Simulation summary

compound	space group	case	theory	result	observed
AlN	-	-0.8% uniaxial strain along [0001]	HSE06	calculated band gap 5.35 eV	unstrained AlN (wurtzite, P63mc): band gap = 6.2 eV (300 K, direct)
ordered Sn0.1Ge0.9	Imm2	at 4 GPa	PBEsol	volume 22.7 Å³ per atom	-